Sc9Al3N2 [P-3m1] by mBEEF → D(E) averaged from about 0.4 eV below to about 0.4 eV above EF 0.778 states/eV per atom
copper molybdate-III, biaxially strained by -2% in the (001) plane by AM05 → D(E) averaged from about 0.4 eV below to about 0.4 eV above EF 0.410 states/eV per atom, maximum local spin moment 0.001 μ_B
orthorhombic Sn₂Rh [#64] by r2SCAN → D(E) averaged from about 0.4 eV below to about 0.4 eV above EF 0.353 states/eV per atom
orthorhombic AuIn₅Sb₆ [#21], fixed In₅GaSb₆ cell by PBEsol → D(E) averaged from about 0.4 eV below to about 0.4 eV above EF 0.382 states/eV per atom
nine-layer rhombohedral barium ruthenate, biaxially strained by +2% in the (0001) plane by r2SCAN → D(E) averaged from about 0.4 eV below to about 0.4 eV above EF 0.611 states/eV per atom, E_strain 7.139 meV per atom, mean in-plane stress σ∥ (positive = tensile) 4.289 GPa
tetragonal Ni₉FeHf₂ [#123] by HSE06 → D(E) averaged from about 0.4 eV below to about 0.4 eV above EF 0.191 states/eV per atom, spin polarization P close to the Fermi level -15.46 %, maximum local spin moment 3.614 μ_B
tetragonal FeHg [#123], fixed PtFe cell by GAM → D(E) averaged from about 0.4 eV below to about 0.4 eV above EF 1.527 states/eV per atom, maximum local spin moment 2.742 μ_B, MCA energy (positive for easy-axis anisotropy) 0.281 meV per atom, MAE per unit volume (positive for easy-axis anisotropy) 3.130 MJ/m³, orbital magnetic moment of the most magnetic element 0.051 μ_B
TaSn3SSe7 [P3m1], -1% biaxial strain in the (0001) plane by rVV10 → D(E) averaged from about 0.4 eV below to about 0.4 eV above EF 0.254 states/eV per atom, E_strain 1.879 meV per atom, mean in-plane stress σ∥ (positive = tensile) -1.230 GPa
monoclinic W₂ZrHfC₂N₂ [#12] by rev-vdW-DF2 → D(E) averaged from about 0.4 eV below to about 0.4 eV above EF 0.420 states/eV per atom
orthorhombic Tl₂Te₅ [#36] by LDA → D(E) averaged from about 0.4 eV below to about 0.4 eV above EF 0.259 states/eV per atom
Nb2TaVSi4Sb4 [I4mm] by PBEsol → D(E) averaged from about 0.4 eV below to about 0.4 eV above EF 0.256 states/eV per atom
triclinic silver(II) hexafluoroantimonate (AgSb₂F₁₂) [#2], biaxially strained by +1.6% in the (001) plane by LDA (remark: doubtful: the average over energy may be far from the value at the Fermi level itself, and can even change the other way) → D(E) averaged from about 0.4 eV below to about 0.4 eV above EF 0.256 states/eV per atom
TiMo3S6Te2 [P3m1], +1.6% biaxial strain in the (0001) plane by HSE06+D3(BJ) → D(E) averaged from about 0.4 eV below to about 0.4 eV above EF 0.156 states/eV per atom
tetragonal Nb₅Ge₃ by rev-vdW-DF2 → D(E) averaged from about 0.4 eV below to about 0.4 eV above EF 0.457 states/eV per atom
trigonal Sn₄Ru [#152] by HSE06 → D(E) averaged from about 0.4 eV below to about 0.4 eV above EF 0.368 states/eV per atom
rhombohedral Sn₃Ag₄Se₈ [#166], biaxially strained by -0.8% in the (112̄0) plane by r2SCAN → D(E) averaged from about 0.4 eV below to about 0.4 eV above EF 0.251 states/eV per atom, E_strain 0.931 meV per atom, mean in-plane stress σ∥ (positive = tensile) -0.727 GPa
Mo5SSe4Te5 [P3m1] by rev-vdW-DF2 (remark: doubtful: the average over energy may be far from the value at the Fermi level itself, and can even change the other way) → D(E) averaged from about 0.4 eV below to about 0.4 eV above EF 0.560 states/eV per atom
hexagonal SnAlRu₃Y [#187] by MS2 → D(E) averaged from about 0.4 eV below to about 0.4 eV above EF 1.069 states/eV per atom
La2NiSb [Pnma], +2% uniaxial strain along [001], other dimensions held by HSE06 → D(E) averaged from about 0.4 eV below to about 0.4 eV above EF 0.627 states/eV per atom, E_strain 2.514 meV per atom, uniaxial stress (tension positive) 1.410 GPa
ZrNbSn2S8 [Pm] by r2SCAN+D3(BJ) → D(E) averaged from about 0.4 eV below to about 0.4 eV above EF 0.208 states/eV per atom
YMn2C2 [I4/mmm], spins alternating (110) planes by PBEsol+SOC → D(E) averaged from about 0.4 eV below to about 0.4 eV above EF 0.893 states/eV per atom, maximum local spin moment 0.000 μ_B, ΔE vs. FM start 11.18 meV per Mn atom
tetragonal Au₅AgPd₂Hf₄ [#107], ordered, space group I4mm, 40% unlike pairs by r2SCAN → D(E) averaged from about 0.4 eV below to about 0.4 eV above EF 0.287 states/eV per atom
Ge5Si7C4 [Pm], at 20 GPa by TM → D(E) averaged from about 0.4 eV below to about 0.4 eV above EF 0.116 states/eV per atom
tetragonal CuPd₉Fe₂ [#123] by r2SCAN → D(E) averaged from about 0.4 eV below to about 0.4 eV above EF 0.766 states/eV per atom, spin polarization P close to the Fermi level -37.47 %, maximum local spin moment 3.503 μ_B
monoclinic In₈Rh₄Co₂SrBa [#10] by r2SCAN → D(E) averaged from about 0.4 eV below to about 0.4 eV above EF 0.614 states/eV per atom
FeRh2Ge [I4/mmm], spins 120° spiral by LDA → D(E) averaged from about 0.4 eV below to about 0.4 eV above EF 1.087 states/eV per atom, maximum local spin moment 2.692 μ_B, energy difference E − E(ferromagnetic start) 71.26 meV per Fe atom
rhombohedral NbP₆O₁₂ [#148], biaxially strained by -1.2% in the (0001) plane by rev-vdW-DF2 → D(E) averaged from about 0.4 eV below to about 0.4 eV above EF 0.266 states/eV per atom, E_strain 0.986 meV per atom, mean in-plane stress σ∥ (positive = tensile) -0.581 GPa
Cu2GaBSe4 [Ama2] by PBEsol → D(E) averaged from about 0.4 eV below to about 0.4 eV above EF 0.109 states/eV per atom
Y5Ge3 [P63/mcm] by WC → D(E) averaged from about 0.4 eV below to about 0.4 eV above EF 0.648 states/eV per atom
4Hc-tantalum diselenide, biaxially strained by +1% in the (0001) plane by rev-vdW-DF2 → D(E) averaged from about 0.4 eV below to about 0.4 eV above EF 0.686 states/eV per atom, E_strain 2.778 meV per atom, mean in-plane stress σ∥ (positive = tensile) 1.938 GPa
Cd3Sn3Se5Te [C2/m], on the lattice of Pb3Sn3Se5Te by r2SCAN (remark: doubtful: the cells may differ in a second way, such as a distortion that only some of them made, so their differences needn't come from the stated change) → D(E) averaged from about 0.4 eV below to about 0.4 eV above EF 0.156 states/eV per atom
tetragonal Rh₂USi₂ [#139] by HISS → D(E) averaged from about 0.4 eV below to about 0.4 eV above EF 0.291 states/eV per atom, maximum local spin moment 1.984 μ_B; vs experimental value: ordered moment = 2 μB (ThCr2Si2 type, for U)